Computed values

Compound, Space group, Functional, Result
BaTiAs2O8, C2/m, evGW@r2SCAN, calculated energy band gap 6.50 eV
InMnP, P4/nmm, MACE-MPA-0 (machine-learned potential), formation energy from the elements -0.20 eV atom⁻¹